diamond cubic Si, pair made of S on a lattice site and N on a lattice site, charge 0, spin 1/2, about C3v symmetry, nucleus: S with 3 Si at 2.31 Å, part of the defect, 2.31 Å from the atom with the most spin
functional: r2SCAN on HSE06 geometries
remark: the cell is far too small for this state; sensitive to the k-mesh; the isotropic part lacks core polarization
isotropic ³³S hyperfine coupling a: 129 MHz
axial ³³S hyperfine coupling b (A∥ = a + 2b): 1.44 MHz

wurtzite ZnO, pair made of a S dopant on an O site and a Na dopant on a Zn site, charge 0, spin 1/2, about C3v symmetry, nucleus: S with 3 Zn at 2.28 Å and 1 Na at 2.60 Å, part of the defect and with the most spin
functional: DD-PBE0 on HSE06 geometries
remark: this charge is never the stable one; the isotropic part lacks core polarization
isotropic ³³S hyperfine coupling a: 10.6 MHz
axial ³³S hyperfine coupling b (A∥ = a + 2b): 64.6 MHz

C [Fd-3m], pair made of S on a lattice site and S on a lattice site, charge -1, spin 1/2, about Cs symmetry, nucleus: S with 6 C at 1.66 to 2.10 Å and 1 S at 2.35 Å, part of the defect and with the most spin
functional: DD-PBE0 on HSE06 geometries
remark: the isotropic part lacks core polarization
isotropic ³³S hyperfine coupling a: 245 MHz
axial ³³S hyperfine coupling b (A∥ = a + 2b): 26.8 MHz

wurtzite GaN [P63mc], Fe on Ga's site next to S on N's site, charge +1, spin 5/2, about C3v symmetry, nucleus: S with 3 Ga at 2.26 Å and 1 Fe at 2.29 Å, part of the defect, 2.29 Å from the atom with the most spin
functional: r2SCAN on HSE06 geometries
remark: the isotropic part lacks core polarization
isotropic ³³S hyperfine coupling a: 13.3 MHz
axial ³³S hyperfine coupling b (A∥ = a + 2b): 2.11 MHz

4H-SiC [P63mc], S on C's site next to a vacancy of Si, 4H polytype, charge 0, spin 1, on the hexagonal site of C and the hexagonal site of Si, about Cs symmetry, nucleus: S with 3 Si at 2.16 to 2.17 Å, part of the defect, 3.04 Å from the atom with the most spin
functional: PBEsol on HSE06 geometries
remark: the isotropic part lacks core polarization
isotropic ³³S hyperfine coupling a: -5.12 MHz
axial ³³S hyperfine coupling b (A∥ = a + 2b): 0.06 MHz